Calculated properties

diamond-cubic Ge [Fd-3m], Cr on Ge's site, at the measured lattice, charge -1, spin 3/2, about C3v symmetry, nucleus: Ge with 3 Ge at 2.43 Å and 1 Cr at 2.45 Å, 2.45 Å from the atom with the most spin / DD-PBE0 on HSE06 geometries (remark: may be spin-contaminated; sensitive to the k-mesh; the isotropic part lacks core polarization) / isotropic ⁷³Ge hyperfine coupling a 11.2 MHz / axial ⁷³Ge hyperfine coupling b (A∥ = a + 2b) 0.55 MHz
(0001)-oriented α-Al2O3 with a hydroxylated surface (15.3 bridging OH sites/nm²), band of the O-C stretch of CH3 bonded to O (mixed with the rock of CH3 bonded to O; the higher in wavenumber of 2 such; one mode per cell) at the reacting site after the step O-H* + Hf(OMe)4 → O-Hf(OMe)3* + MeOH, cell area 1.4 nm² / r2SCAN+rVV10 (remark: the product may have lower forms) / share of the named motion in the band 61 %
Zn2SnO4 (P4122):Sb_Sn 12.5%, 1.5×10²¹ cm⁻³, neutral dopants in a periodic supercell, undoped r2SCAN lattice parameters / r²SCAN (remark: not checked against measurements) / mean linear lattice strain if the cell were freed 0.228 % / lattice strain along c if the cell were freed 0.194 % / lattice strain perpendicular to c if the cell were freed 0.245 % / linear lattice strain per dopant density 1.48 Å³ / calculated change in the band gap from the dopants' lattice strain alone -0.027 eV
surface-bound Al(C2H5)F2 on aluminum-terminated Ni2Al3(10-11) / detailed balance with unit sticking on rev-vdW-DF2 (remark: this method missed its lab check on binding energies) / log10 of the desorption rate constant in s⁻¹ (200 °C) -6.7 / log10 of the desorption rate constant in s⁻¹ (300 °C) -2.4 / log10 of the desorption rate constant in s⁻¹ (400 °C) 0.5